Calculated properties

ordered CdGe₀.₅Si₀.₅N₂ [No. 82] was studied in MACE-MPA-0+D3(BJ) (machine-learned potential), where its c44 equals 99.00 GPa, its ν_VRH equals 0.322, its longitudinal sound speed in the polycrystalline material equals 6.210 km s⁻¹, its transverse sound velocity vt of the polycrystalline aggregate equals 3.180 km s⁻¹ and its Debye temperature from elastic constants equals 457.1 K.